First-principles data

4H-SiC (space group P63mc), interstitial F, 4H polytype, charge -1 | r2SCAN meta-GGA (remark: such values missed their lab check; the frozen core may make Si's shifts 10 to 20% too large) | initial-state chemical shift of the Si 2p binding energy with respect to the defect-free host, averaged over 3 atoms located 1.9 Å from the center of the defect: -0.20 eV | initial-state chemical shift of the Si 2p binding energy with respect to the defect-free host, averaged over 3 atoms located 2.6 Å from the center of the defect: -0.33 eV | initial-state chemical shift of the Si 2p binding energy with respect to the defect-free host, averaged over 3 atoms located 3.6 Å from the center of the defect: -0.48 eV | initial-state chemical shift of the Si 2p binding energy with respect to the defect-free host, averaged over 2 atoms located 4.1 Å from the center of the defect: -0.55 eV
diamond cubic Si (space group Fd-3m, no. 227), Ge_Si–Se_Si, charge state +2 | r2SCAN meta-GGA (remark: such values missed their lab check; one k-point can split like atoms by about 0.3 eV; the frozen core may make Si's shifts 10 to 20% too large) | initial-state chemical shift of the Si 2p binding energy with respect to the defect-free host, averaged over 3 atoms located 3.0 Å from the center of the defect: 0.70 eV | initial-state chemical shift of the Si 2p binding energy with respect to the defect-free host, averaged over 3 atoms located 3.2 Å from the center of the defect: 1.47 eV | initial-state chemical shift of the Si 2p binding energy with respect to the defect-free host, averaged over 4 atoms located 4.1 Å from the center of the defect: 0.63 eV | initial-state chemical shift of the Si 2p binding energy with respect to the defect-free host, averaged over 3 atoms located 4.8 Å from the center of the defect: 0.48 eV | initial-state chemical shift of the Si 2p binding energy with respect to the defect-free host, averaged over 3 atoms located 5.0 Å from the center of the defect: 0.60 eV